Relaxed structures from a DFT study of one Ar atom in amorphous GeSe

They can include metastable forms, forms that only their symmetry keeps from distorting, and reference structures, such as a clean host or a free molecule. Many lattices were held, and may come from another functional. Learned potentials proposed many of the starting structures, and made any amorphous part.

A cell of the film with one added Ar (1 Ar, 52 Ge and 52 Se atoms), relaxed in r2SCAN+rVV10:
105
Lattice="14.1155 0.3093 -0.1191 0.3107 13.9028 0.3472 -0.1155 0.3459 13.9422" pbc="T T T"
Se 0.538 1.239 0.176
Se 3.653 12.99 0.316
Se 10.898 13.681 0.351
Ge 12.869 8.212 0.45
Se 4.365 5.248 0.62
Ge 9.421 7.263 0.598
Ge 10.884 2.086 0.68
Se 0.472 10.802 0.779
Se 6.636 0.617 1.026
Se 11.506 6.253 0.975
Se 7.573 6.147 1.546
Se 0.808 7.103 1.514
Ge 5.306 11.577 1.502
Ge 1.93 2.916 1.596
Ge 7.004 2.992 1.741
Ge 13.093 2.071 1.782
Se 9.384 9.329 1.803
Ge 3.839 9.631 2.144
Ge 1.705 13.075 2.163
Ge 11.672 9.488 2.254
Ge 1.417 9.241 2.363
Ge 9.66 12.619 2.368
Ge 9.332 2.611 2.476
Se 13.991 4.079 2.679
Se 4.883 7.77 3.217
Se 11.799 11.65 3.205
Se 2.36 1.123 3.342
Ge 6.672 12.849 3.307
Se 13.257 0.456 3.553
Ge 5.304 3.036 3.584
Se 9.621 0.626 3.717
Se 10.317 4.356 3.737
Se 3.256 11.61 3.927
Ge 4.631 0.674 4.039
Se 3.587 4.588 4.011
Se 12.42 8.11 4.238
Ge 0.412 9.076 4.635
Se 7.39 10.035 4.641
Ge 13.728 2.304 5.134
Se 7.048 3.556 5.127
Ge 5.538 8.632 5.319
Ge 2.233 2.98 5.362
Ge 11.215 2.958 5.505
Se 9.078 7.113 5.745
Se 1.96 7.611 5.652
Ge 10.754 9.342 5.808
Ge 7.625 0.957 5.941
Se 14.111 11.282 5.853
Ge 2.29 11.666 6.077
Se 3.918 1.312 6.368
Ge 6.718 6.882 6.674
Ge 4.005 10.018 6.787
Se 12.089 4.918 6.878
Ge 7.652 10.828 6.855
Se 9.446 12.455 7.013
Se 14.031 0.53 7.063
Ge 5.946 4.497 7.117
Se 9.517 2.191 7.219
Se 5.545 11.819 7.369
Se 2.508 4.935 7.451
Ge 10.018 5.963 7.647
Ge 0.768 6.772 7.72
Se 12.118 8.99 7.868
Ge 2.676 13.482 7.856
Ge 8.332 4.177 7.978
Se 6.589 0.6 8.336
Ge 8.335 9.301 8.704
Se 6.476 7.788 8.929
Ge 10.401 7.914 9.119
Ge 13.886 1.798 9.155
Ge 3.26 9.657 9.186
Ge 8.617 12.983 9.232
Ge 12.298 3.839 9.327
Se 1.123 10.939 9.515
Ge 2.086 4.135 9.641
Ge 5.454 2.748 9.745
Se 2.092 1.808 9.88
Ge 12.177 12.436 10.037
Se 14.049 5.328 10.129
Se 2.224 7.657 10.099
Se 7.721 4.059 10.333
Se 8.313 10.956 10.454
Se 10.273 14.149 10.494
Se 4.561 11.029 10.698
Se 4.083 4.748 10.888
Ge 2.432 12.499 11.236
Se 13.706 14.078 11.196
Ge 0.691 9.194 11.27
Se 5.384 0.869 11.383
Ge 10.989 6.987 11.374
Ge 12.454 9.022 11.879
Ge 8.62 2.628 12.101
Se 8.927 7.999 12.236
Se 11.832 11.291 12.205
Ge 5.612 9.43 12.381
Se 10.701 3.698 12.623
Ge 8.764 13.961 12.655
Ge 1.906 10.63 12.902
Ge 3.09 4.007 13.19
Se 6.768 3.775 13.317
Ar 13.939 5.333 13.292
Ge 6.264 6.323 13.286
Ge 4.496 1.625 13.48
Se 3.508 8.984 13.7
Se 6.708 11.12 13.841

A cell of the film (52 Ge and 52 Se atoms), relaxed in r2SCAN+rVV10:
104
Lattice="14.1155 0.3093 -0.1191 0.3107 13.9028 0.3472 -0.1155 0.3459 13.9422" pbc="T T T"
Se 10.959 13.752 0.412
Ge 12.918 8.246 0.469
Ge 9.56 7.138 0.663
Ge 10.993 2.127 0.769
Se 4.254 5.174 0.909
Se 0.463 10.828 0.871
Se 11.686 6.182 0.971
Se 6.74 0.728 1.075
Se 0.893 7.147 1.433
Ge 5.421 11.523 1.429
Ge 13.289 2.198 1.654
Ge 7.286 3.624 1.89
Se 7.67 6.135 1.898
Se 9.433 9.212 1.858
Ge 3.886 9.633 2.07
Ge 1.845 13.345 2.234
Se 0.199 3.924 2.335
Ge 11.727 9.459 2.319
Se 2.918 1.562 2.405
Ge 1.464 9.269 2.41
Ge 9.76 12.655 2.397
Ge 9.494 2.675 2.585
Ge 6.846 12.824 3.128
Se 4.79 7.746 3.259
Se 11.858 11.625 3.262
Se 13.589 0.707 3.521
Ge 5.528 3.06 3.594
Ge 4.769 0.605 3.736
Se 9.697 0.634 3.775
Se 10.628 4.317 3.86
Se 3.226 11.878 3.892
Se 12.466 8.086 4.288
Se 3.797 4.535 4.376
Ge 2.35 2.616 4.583
Ge 0.477 9.007 4.717
Se 7.413 10.016 4.655
Ge 13.963 2.63 5.073
Se 7.235 3.569 5.191
Ge 5.548 8.624 5.326
Ge 11.358 2.887 5.709
Se 9.091 7.073 5.795
Ge 10.726 9.325 5.827
Se 14.137 11.285 5.825
Ge 7.688 1.03 5.943
Se 1.943 7.542 5.857
Se 3.826 1.167 6.028
Ge 2.291 11.7 6.056
Ge 6.716 6.863 6.681
Ge 3.981 10.013 6.768
Ge 7.627 10.826 6.87
Se 0.052 0.51 7.042
Ge 5.923 4.478 7.077
Se 12.131 4.94 7.097
Se 9.38 12.473 7.123
Se 5.522 11.814 7.336
Se 9.51 2.206 7.366
Se 2.304 4.816 7.708
Ge 10.003 5.961 7.744
Ge 2.704 13.535 7.778
Se 12.036 9.049 7.916
Ge 0.734 6.743 7.953
Ge 8.306 4.19 8.059
Se 6.429 0.67 8.278
Ge 8.26 9.308 8.737
Se 6.41 7.782 8.92
Ge 13.868 1.855 9.156
Ge 10.329 7.954 9.168
Ge 3.187 9.707 9.17
Ge 8.436 13.032 9.296
Ge 12.242 3.849 9.504
Se 1.042 10.941 9.531
Ge 5.489 2.703 9.789
Ge 1.958 4.121 9.921
Ge 11.924 12.42 9.998
Se 2.012 1.787 10.108
Se 2.275 7.7 10.181
Se 7.678 4.075 10.407
Se 8.184 10.962 10.483
Se 13.964 5.274 10.583
Se 10.06 14.151 10.616
Se 4.484 11.094 10.669
Se 13.586 14.001 11.019
Se 3.911 4.688 11.241
Ge 0.647 9.2 11.304
Ge 2.353 12.492 11.252
Se 5.556 0.838 11.415
Ge 10.971 6.991 11.39
Ge 12.403 9.044 11.915
Ge 8.618 2.732 12.227
Se 11.834 11.327 12.23
Se 8.842 7.804 12.346
Ge 5.562 9.397 12.268
Se 10.698 3.787 12.738
Ge 1.827 10.646 12.948
Ge 8.622 14.068 12.886
Ge 4.642 1.508 13.544
Ge 3.229 3.803 13.458
Se 6.763 3.912 13.456
Ge 6.113 6.425 13.64
Se 0.228 1.617 13.731
Se 3.492 9.004 13.681
Ge 0.664 4.091 13.773
Se 6.785 10.923 13.804
Se 3.672 13.266 14.184

A cell of the film (52 Ge and 52 Se atoms), relaxed in r2SCAN+rVV10:
104
Lattice="14.1155 0.3093 -0.1191 0.3107 13.9028 0.3472 -0.1155 0.3459 13.9422" pbc="T T T"
Se 0.505 1.291 0.085
Ge 12.919 8.192 0.418
Se 10.852 13.709 0.382
Ge 9.551 7.1 0.59
Ge 10.877 2.093 0.71
Se 4.284 5.293 0.706
Se 0.489 10.806 0.822
Se 11.673 6.139 0.896
Se 6.681 0.773 1.059
Ge 1.887 2.934 1.419
Se 0.882 7.073 1.392
Ge 5.354 11.641 1.437
Ge 13.107 2.117 1.738
Ge 7.199 3.578 1.829
Se 7.631 6.126 1.773
Se 9.414 9.172 1.782
Ge 3.882 9.684 2.077
Ge 11.701 9.433 2.247
Ge 1.743 13.095 2.158
Ge 1.475 9.193 2.337
Ge 9.651 12.629 2.378
Ge 9.391 2.65 2.547
Se 14.029 4.167 2.493
Se 4.872 7.81 3.201
Se 11.791 11.605 3.186
Ge 6.732 12.93 3.193
Se 2.403 1.228 3.257
Se 13.268 0.515 3.522
Ge 5.394 3.145 3.537
Se 9.598 0.625 3.737
Se 10.508 4.322 3.827
Ge 4.686 0.761 3.912
Se 3.268 11.669 3.865
Se 3.725 4.694 4.175
Se 12.456 8.088 4.239
Ge 0.459 9.042 4.632
Se 7.431 10.059 4.629
Ge 13.763 2.341 5.127
Se 7.108 3.495 5.181
Ge 2.288 2.999 5.282
Ge 5.567 8.667 5.296
Ge 11.304 2.969 5.681
Se 9.114 7.107 5.74
Se 1.947 7.6 5.777
Ge 10.746 9.35 5.769
Se 14.138 11.301 5.782
Ge 7.646 0.933 6.009
Ge 2.305 11.713 6.024
Se 3.961 1.331 6.283
Ge 6.735 6.891 6.633
Ge 4.019 10.064 6.757
Ge 7.671 10.848 6.847
Se 12.148 4.957 7.049
Ge 5.931 4.516 7.092
Se 9.477 12.449 7.081
Se -0.027 0.332 7.181
Se 9.531 2.204 7.311
Se 5.567 11.859 7.325
Se 2.343 4.905 7.575
Ge 10.021 5.984 7.679
Ge 2.728 13.534 7.797
Ge 0.73 6.823 7.853
Se 12.07 9.072 7.863
Ge 8.323 4.208 7.997
Se 6.574 0.604 8.381
Ge 8.299 9.307 8.7
Se 6.451 7.788 8.893
Ge 10.374 7.96 9.114
Ge 13.952 1.87 9.208
Ge 3.241 9.744 9.162
Ge 8.589 12.976 9.286
Se 1.086 10.99 9.499
Ge 12.374 3.908 9.554
Ge 5.489 2.834 9.756
Ge 2.096 4.162 9.8
Se 2.166 1.816 9.951
Se 2.261 7.731 10.119
Ge 12.113 12.49 10.081
Se 7.731 4.14 10.36
Se 8.28 10.927 10.475
Se 10.184 14.149 10.596
Se 0.024 4.967 10.718
Se 4.533 11.145 10.653
Se 4.163 4.827 10.881
Ge 2.381 12.558 11.235
Se 13.697 14.111 11.199
Ge 11.037 6.986 11.323
Ge 0.676 9.242 11.259
Se 5.447 0.979 11.431
Ge 12.44 9.054 11.871
Ge 8.599 2.708 12.145
Se 11.813 11.312 12.244
Se 8.901 7.785 12.259
Ge 5.622 9.507 12.277
Se 10.704 3.716 12.657
Ge 8.59 14.052 12.782
Ge 1.88 10.677 12.897
Ge 3.11 4.04 13.191
Se 6.763 3.906 13.383
Ge 6.173 6.443 13.461
Ge 4.56 1.706 13.551
Se 3.533 9.052 13.633
Se 6.752 11.125 13.799
Se 3.57 13.402 14.228

A cell of the film with one added Ar (1 Ar, 52 Ge and 52 Se atoms), relaxed in r2SCAN+rVV10:
105
Lattice="14.0916 0.0484 0.2731 0.0524 14.2498 0.4409 0.2779 0.4466 14.1601" pbc="T T T"
Se 13.595 0.593 0.392
Se 2.902 1.532 0.419
Se 6.069 2.207 0.359
Se 10.593 6.435 0.455
Ge 0.82 6.442 0.744
Ge 3.359 6.834 0.683
Ge 0.729 2.48 0.841
Ar 11.875 11.521 0.928
Se 8.603 13.628 1.019
Ge 8.078 3.406 1.2
Se 2.1 10.832 1.378
Se 11.434 3.392 1.709
Ge 8.801 1.159 2.066
Ge 3.369 8.935 2.175
Ge 4.536 1.599 2.443
Se 5.603 9.764 2.624
Ge 8.548 11.729 2.585
Se 3.687 5.264 2.659
Ge 6.061 6.415 2.671
Se 4.553 13.361 2.792
Ge 13.243 6.563 2.924
Se 12.739 8.881 2.998
Ge 10.998 1.498 3.129
Se 0.562 2.68 3.21
Se 0.768 13.183 3.189
Se 7.431 4.333 3.431
Se 8.962 8.014 3.371
Ge 11.559 4.868 3.551
Ge 13.3 0.685 3.757
Ge 6.622 12.903 3.847
Se 7.388 0.864 4.06
Ge 9.321 5.784 4.128
Se 10.381 12.6 4.122
Se 2.374 8.477 4.411
Se 0.283 5.934 4.752
Ge 5.828 9.32 4.965
Ge 3.299 6.142 5.068
Se 5.818 6.819 5.141
Se 3.215 0.79 5.264
Ge 12.132 8.921 5.317
Ge 8.321 9.274 5.348
Se 10.398 2.121 5.352
Ge 12.829 3.915 5.515
Ge 1.43 13.342 5.474
Ge 10.362 10.693 5.6
Se 13.486 0.265 6.105
Se 13.896 10.402 6.069
Ge 3.672 9.665 6.16
Se 6.304 12.209 6.151
Ge 9.192 14.152 6.185
Ge 9.085 5.809 6.573
Ge 1.77 2.297 6.831
Ge 13.116 7.185 6.949
Ge 2.629 11.796 7.022
Se 11.409 5.303 7.217
Ge 4.458 13.479 7.203
Se 8.824 8.047 7.333
Se 3.807 3.585 7.769
Ge 7.613 4.135 7.827
Se 10.645 11.632 7.799
Se 7.307 0.753 7.916
Se 4.09 8.291 8.026
Ge 12.925 10.888 8.179
Ge 2.025 6.866 8.331
Se 1.64 0.549 8.643
Se 10.967 0.581 8.759
Ge 1.089 11.263 8.915
Se 13.58 3.699 9.178
Ge 5.045 14.508 9.435
Ge 9.54 3.962 9.471
Se 6.574 5.737 9.508
Ge 0.898 8.826 9.509
Se 12.561 8.884 9.461
Ge 8.759 0.573 9.708
Ge 11.55 2.649 9.81
Se 5.334 12.042 9.851
Ge 3.012 3.813 9.962
Ge 1.036 2.279 10.138
Ge 8.752 9.678 10.431
Se 10.314 5.971 10.528
Se 2.74 6.053 10.595
Ge 8.245 7.164 10.717
Se 8.435 2.545 11.235
Ge 0.902 12.05 11.292
Se 4.579 2.694 11.413
Ge 6.569 4.232 11.566
Se 8.845 12.939 11.584
Ge 6.614 12.086 11.8
Ge 1.189 9.61 11.87
Se 12.981 13.304 11.894
Ge 13.677 1.21 12.171
Se 11.655 2.4 12.172
Se 6.985 9.79 12.19
Se 10.53 9.53 12.285
Se 3.541 9.583 12.334
Se 2.57 13.387 12.29
Ge 12.092 7.505 12.498
Se 7.615 6.704 13.1
Ge 9.59 5.077 13.404
Ge 3.603 11.674 13.546
Se 0.775 4.817 13.578
Ge 4.35 4.02 13.686
Se 5.705 12.775 13.894
Se 13.951 8.739 13.982
Ge 8.951 8.735 14.119

A cell of the film with one added Ar (1 Ar, 52 Ge and 52 Se atoms), relaxed in r2SCAN+rVV10:
105
Lattice="14.0916 0.0484 0.2731 0.0524 14.2498 0.4409 0.2779 0.4466 14.1601" pbc="T T T"
Se 13.624 0.594 0.442
Se 2.88 1.601 0.397
Se 6.048 2.222 0.427
Ge 3.306 6.897 0.529
Se 10.756 6.532 0.563
Ge 0.789 6.474 0.748
Ge 0.705 2.532 0.838
Se 8.603 13.657 1.021
Ge 8.068 3.433 1.219
Se 2.094 10.909 1.209
Se 11.44 3.429 1.743
Ge 3.362 9.017 2.017
Ge 8.78 1.189 2.076
Ge 6.068 6.46 2.406
Ge 4.459 1.641 2.466
Se 3.691 5.299 2.464
Se 5.577 9.914 2.459
Ge 8.495 11.764 2.583
Se 4.508 13.415 2.749
Ge 13.154 6.623 2.89
Se 12.646 8.951 2.951
Ge 10.969 1.522 3.135
Se 0.541 2.701 3.211
Se 0.736 13.187 3.187
Se 7.335 4.401 3.408
Se 8.951 8.003 3.399
Ge 11.515 4.901 3.602
Ge 13.27 0.705 3.724
Ge 6.56 12.955 3.833
Se 7.353 0.902 4.057
Se 10.335 12.611 4.114
Ge 9.246 5.772 4.189
Se 2.302 8.558 4.229
Se 0.238 6.006 4.716
Ge 3.249 6.223 4.808
Se 5.748 7.001 4.798
Ge 5.758 9.468 4.805
Se 3.135 0.765 5.277
Ge 12.043 8.942 5.274
Ge 8.235 9.305 5.321
Se 10.374 2.134 5.361
Ge 12.837 3.983 5.548
Ge 1.33 13.348 5.481
Ge 10.284 10.707 5.595
Ge 3.573 9.769 5.999
Se 13.815 10.398 6.045
Se 13.386 0.288 6.068
Se 6.231 12.254 6.136
Ge 9.148 14.17 6.167
Ge 9.031 5.827 6.646
Ge 1.684 2.19 6.875
Ge 13.065 7.242 6.921
Ge 2.523 11.81 6.996
Ge 4.368 13.464 7.249
Se 11.379 5.35 7.259
Se 8.598 8.068 7.332
Ar 5.029 5.716 7.44
Se 10.575 11.65 7.788
Se 3.89 2.876 7.876
Se 7.278 0.779 7.996
Ge 7.72 4.178 8.103
Se 3.859 8.667 8.061
Ge 1.982 6.927 8.191
Ge 12.832 10.863 8.16
Se 1.34 0.387 8.622
Se 10.993 0.553 8.779
Ge 0.987 11.22 8.875
Se 13.631 3.693 9.318
Se 12.448 8.861 9.446
Ge 0.806 8.779 9.471
Ge 5.072 14.332 9.532
Ge 9.69 3.978 9.631
Ge 8.785 0.581 9.749
Se 5.587 11.848 9.746
Se 6.894 5.866 9.836
Ge 11.627 2.575 9.875
Ge 3.083 3.632 9.934
Ge 1.052 2.143 10.177
Se 2.775 5.929 10.374
Ge 8.997 9.715 10.549
Se 10.639 5.877 10.753
Ge 8.646 7.201 10.935
Se 8.535 2.54 11.347
Ge 0.9 11.985 11.253
Se 4.718 2.745 11.455
Se 8.926 12.955 11.627
Ge 6.734 4.276 11.776
Ge 1.269 9.577 11.819
Ge 6.724 12.016 11.758
Se 2.659 13.346 12.048
Ge 13.708 1.089 12.22
Se 11.687 2.265 12.227
Se 3.629 9.565 12.241
Se 12.99 13.118 12.187
Se 7.148 9.755 12.264
Se 10.708 9.727 12.455
Ge 12.197 7.669 12.599
Se 7.862 6.755 13.241
Ge 3.649 11.69 13.406
Ge 9.815 5.088 13.548
Se 0.708 4.864 13.566
Ge 4.388 4.065 13.686
Se 5.728 12.809 13.771
Se 14.049 8.861 14.009
Ge 9.106 8.855 14.251

A cell of the film with one added Ar (1 Ar, 52 Ge and 52 Se atoms), relaxed in r2SCAN+rVV10:
105
Lattice="14.0916 0.0484 0.2731 0.0524 14.2498 0.4409 0.2779 0.4466 14.1601" pbc="T T T"
Se 13.728 0.621 0.401
Se 3.021 1.75 0.384
Se 6.135 2.245 0.413
Ge 3.394 6.875 0.433
Se 10.585 6.416 0.524
Ge 0.882 6.479 0.801
Ge 0.804 2.533 0.863
Se 8.678 13.602 0.944
Ge 8.198 3.348 1.202
Se 2.175 10.758 1.324
Se 11.49 3.369 1.73
Ge 8.874 1.093 2.035
Ge 3.489 8.877 2.058
Se 3.925 5.093 2.208
Ge 4.572 1.59 2.47
Ge 6.191 6.353 2.522
Ge 8.582 11.667 2.47
Se 5.653 9.762 2.672
Se 4.558 13.359 2.728
Ge 13.292 6.577 2.994
Se 12.702 8.879 3.006
Ge 11.052 1.454 3.117
Se 0.621 2.636 3.241
Se 0.749 13.085 3.174
Se 7.504 4.291 3.398
Se 8.988 7.977 3.42
Ge 11.622 4.84 3.575
Ge 13.343 0.635 3.74
Ge 6.635 12.838 3.744
Se 7.416 0.794 3.993
Se 10.405 12.507 4.021
Ge 9.373 5.739 4.147
Se 2.335 8.448 4.171
Se 0.25 5.96 4.887
Se 5.821 6.72 5.004
Ge 5.798 9.253 5.01
Se 3.149 0.694 5.192
Se 10.411 2.067 5.328
Ge 3.339 6.153 5.283
Ge 12.06 8.869 5.317
Ge 8.316 9.2 5.405
Ge 12.863 3.868 5.541
Ge 1.406 13.222 5.465
Ge 10.335 10.67 5.568
Ge 3.488 9.536 6.024
Se 6.283 12.101 6.035
Se 13.885 10.272 6.111
Ge 9.208 14.103 6.134
Se 13.517 14.41 6.526
Ge 9.062 5.721 6.582
Ge 1.66 2.207 6.753
Ge 12.969 7.148 7.008
Ge 2.632 11.725 7.065
Ge 4.491 13.429 7.116
Se 11.371 5.172 7.233
Se 8.976 7.973 7.341
Se 3.489 7.559 7.439
Se 3.59 3.726 7.607
Se 7.409 0.751 7.817
Se 10.627 11.645 7.753
Ge 7.547 4.12 7.905
Ge 12.885 10.884 8.177
Se 1.707 0.511 8.626
Ge 1.374 6.641 8.587
Ar 6.063 9.369 8.586
Ge 4.981 0.494 8.799
Se 11.015 0.556 8.795
Ge 1.03 11.285 8.958
Se 13.573 3.628 9.145
Ge 9.51 3.941 9.511
Se 6.559 5.776 9.562
Ge 0.783 8.864 9.619
Se 12.465 8.98 9.574
Ge 8.787 0.576 9.681
Ge 11.536 2.632 9.842
Ge 3.002 3.782 9.906
Se 5.208 12.335 9.918
Ge 1.045 2.239 10.113
Se 10.32 5.955 10.533
Ge 8.864 9.669 10.513
Se 2.663 5.992 10.62
Ge 8.26 7.16 10.757
Se 8.403 2.504 11.241
Se 4.585 2.598 11.199
Ge 0.859 12.073 11.359
Se 8.863 12.918 11.523
Ge 6.432 4.162 11.596
Ge 6.618 12.147 11.772
Ge 1.155 9.65 11.939
Se 6.976 9.839 12.132
Se 12.938 13.277 12.098
Ge 13.689 1.224 12.196
Se 11.675 2.43 12.213
Se 3.539 9.653 12.204
Se 2.525 13.429 12.337
Se 10.528 9.559 12.456
Ge 12.096 7.547 12.584
Se 7.625 6.67 13.131
Ge 9.619 5.062 13.399
Ge 3.638 11.703 13.497
Se 0.744 4.884 13.64
Se 5.733 12.785 13.896
Ge 4.565 4.337 14.026
Se 13.959 8.775 14.067
Ge 8.936 8.666 14.234

A cell of the film (52 Ge and 52 Se atoms), relaxed in r2SCAN+rVV10:
104
Lattice="14.0916 0.0484 0.2731 0.0524 14.2498 0.4409 0.2779 0.4466 14.1601" pbc="T T T"
Se 13.595 0.601 0.41
Se 2.901 1.534 0.425
Se 6.073 2.201 0.356
Se 10.601 6.406 0.428
Ge 0.819 6.451 0.739
Ge 3.36 6.835 0.685
Ge 0.731 2.488 0.854
Se 8.629 13.623 1.006
Ge 8.083 3.402 1.195
Se 2.104 10.832 1.377
Se 11.438 3.396 1.712
Ge 8.813 1.156 2.056
Ge 3.371 8.935 2.176
Ge 4.544 1.6 2.444
Se 5.604 9.764 2.628
Ge 8.554 11.718 2.562
Se 3.685 5.264 2.661
Ge 6.064 6.418 2.675
Se 4.552 13.363 2.79
Ge 13.227 6.592 2.901
Se 12.715 8.915 2.97
Ge 11.005 1.502 3.132
Se 0.567 2.691 3.222
Se 0.778 13.194 3.195
Se 7.433 4.329 3.43
Se 8.947 8.009 3.367
Ge 11.559 4.884 3.544
Ge 13.307 0.693 3.762
Ge 6.623 12.895 3.836
Se 7.395 0.856 4.043
Ge 9.319 5.782 4.128
Se 10.405 12.575 4.078
Se 2.374 8.483 4.413
Se 0.276 5.96 4.727
Ge 5.826 9.325 4.971
Ge 3.296 6.144 5.065
Se 5.814 6.82 5.145
Se 3.211 0.803 5.271
Ge 12.128 8.931 5.298
Ge 8.32 9.273 5.347
Se 10.399 2.119 5.355
Ge 12.837 3.94 5.505
Ge 1.43 13.35 5.482
Ge 10.361 10.696 5.586
Se 13.483 0.269 6.11
Se 13.89 10.408 6.065
Se 6.297 12.209 6.143
Ge 3.667 9.672 6.166
Ge 9.199 14.142 6.162
Ge 9.089 5.809 6.572
Ge 1.751 2.299 6.841
Ge 13.113 7.2 6.934
Ge 2.621 11.802 7.034
Se 11.415 5.311 7.219
Ge 4.455 13.485 7.201
Se 8.825 8.047 7.331
Se 3.787 3.588 7.78
Ge 7.614 4.13 7.816
Se 10.635 11.637 7.786
Se 7.344 0.727 7.892
Se 4.085 8.293 8.029
Ge 12.913 10.892 8.173
Ge 2.017 6.872 8.329
Se 1.64 0.545 8.654
Se 11.002 0.553 8.783
Ge 1.065 11.281 8.924
Se 13.579 3.694 9.195
Ge 5.078 14.504 9.425
Ge 9.538 3.945 9.462
Se 6.571 5.728 9.498
Ge 0.889 8.836 9.504
Se 12.552 8.888 9.455
Ge 8.779 0.553 9.699
Ge 11.552 2.636 9.817
Se 5.344 12.038 9.843
Ge 2.999 3.816 9.975
Ge 1.028 2.266 10.155
Ge 8.751 9.675 10.431
Se 10.307 5.957 10.523
Se 2.727 6.059 10.597
Ge 8.24 7.158 10.708
Se 8.428 2.526 11.219
Ge 0.889 12.04 11.319
Se 4.573 2.698 11.417
Ge 6.572 4.224 11.557
Se 8.85 12.923 11.579
Ge 6.617 12.079 11.797
Ge 1.201 9.604 11.868
Se 12.959 13.235 12.078
Ge 13.664 1.191 12.192
Se 11.649 2.396 12.181
Se 6.992 9.786 12.197
Se 10.536 9.516 12.278
Se 3.552 9.576 12.34
Se 2.582 13.379 12.277
Ge 12.101 7.49 12.476
Se 7.608 6.695 13.09
Ge 9.576 5.061 13.377
Ge 3.608 11.672 13.546
Se 0.78 4.82 13.581
Ge 4.353 4.017 13.69
Se 5.709 12.778 13.889
Se 13.947 8.739 13.966
Ge 8.969 8.711 14.116

A cell of the film with one added Ar (1 Ar, 52 Ge and 52 Se atoms), relaxed in r2SCAN+rVV10:
105
Lattice="13.6775 -0.109 0.2481 -0.1084 13.5992 -0.0274 0.2457 -0.0335 14.3749" pbc="T T T"
Se 0.541 7.689 0.057
Ge 9.531 11.345 0.222
Se 2.561 4.647 0.354
Se 4.269 8.51 0.533
Se 6.03 3.688 0.552
Ge 12.942 9.599 0.551
Se 13.244 1.581 0.821
Se 9.449 1.681 0.789
Ge 3.651 12.279 0.788
Se 11.449 5.059 0.95
Se 7.241 10.779 1.403
Se 1.633 11.261 1.44
Ge 3.631 2.081 1.894
Ge 7.011 8.322 2.101
Ge 0.291 5.638 2.329
Ge 5.88 5.19 2.617
Se 4.655 13.491 2.612
Se 10.786 11.581 2.702
Ge 13.543 2.984 2.765
Se 8.444 4.825 2.802
Ge 12.065 9.42 2.925
Ge 9.379 2.555 3.018
Se 1.661 1.728 3.548
Se 9.107 8.468 3.638
Ge 2.147 10.765 3.753
Se 5.044 3.252 3.993
Se 3.122 8.598 4.038
Ge 5.43 9.024 3.988
Se 7.937 1.055 4.145
Se 2.24 5.479 4.06
Se 12.219 6.269 4.229
Se 11.496 2.498 4.286
Se 0.055 9.878 4.482
Ge 9.126 10.908 4.461
Se 5.706 11.329 4.77
Ge 3.549 12.697 4.806
Ar 13.076 13.075 5.032
Ge 2.763 3.371 5.225
Ge 8.634 6.737 5.392
Ge 0.588 6.639 5.631
Se 6.107 7.273 5.654
Ge 9.717 0.206 5.772
Ge 11.135 4.574 5.773
Ge 6.801 3.079 5.934
Se 10.791 10.381 6.407
Se 5.596 1.048 6.714
Ge 6.925 10.27 6.743
Se 13.474 4.096 6.894
Se 9.335 2.171 7.219
Ge 9.823 8.27 7.172
Se 8.071 12.52 7.401
Se 1.793 0.993 7.513
Se 2.701 6.988 7.741
Se 5.909 4.696 8.003
Ge 5.226 7.196 8.117
Se 12.116 7.761 8.112
Se 1.284 10.698 8.084
Se 4.924 10.479 8.167
Se 11.894 13.293 8.191
Ge 3.972 1.434 8.413
Se 9.616 5.059 8.563
Ge 10.048 11.43 8.684
Ge 10.763 1.706 9.139
Se 8.483 8.777 9.088
Ge 1.629 12.83 9.136
Ge 7.264 0.447 9.199
Ge 4.171 3.709 9.282
Ge 13.531 4.409 9.287
Ge 2.258 5.298 9.361
Ge 12.568 9.963 9.405
Ge 11.513 5.949 9.648
Ge 5.827 11.888 9.89
Ge 2.459 9.295 10.03
Ge 8.151 6.379 10.121
Ge 3.819 13.267 10.177
Ge 13.151 13.427 10.286
Se 9.427 0.132 10.574
Ge 13.221 2.334 10.678
Se 5.583 8.181 11.202
Se 13.716 8.623 11.166
Se 7.5 3.428 11.424
Ge 5.12 3.26 11.531
Se 2.588 6.327 11.505
Ge 10.509 9.167 11.501
Se 10.238 6.605 11.639
Se 1.632 2.64 11.685
Ge 6.252 10.397 11.858
Se 2.565 11.044 11.97
Se 11.365 3.053 12.078
Se 8.626 10.683 12.126
Ge 4.568 0.931 12.239
Se 12.295 12.243 12.15
Ge 8.523 1.438 12.533
Ge 0.289 10.646 12.489
Ge 1.273 4.755 12.838
Se 6.589 -0.047 13.026
Ge 5.718 7.111 13.331
Ge 4.766 4.812 13.396
Ge 12.892 6.152 13.354
Se 8.034 7.005 13.83
Se 2.973 0.489 14.003
Se 10.889 9.031 14.109
Ge 5.549 10.558 14.264
Ge 11.688 2.837 14.431
Ge 8.593 4.6 14.38
